Calculations on beryllium (#194) (+2.4% [0001] uniaxial strain) with PBEsol yield a c-axis ρe-ph at 300 K of 5.112 μΩ-cm and a conduction-electron mean free path at 300 K of 61.01 nm. In experiments on unstrained Be (hexagonal, P63/mmc), the resistivity is 3.58 μΩ cm (single crystal, along c, 273 K).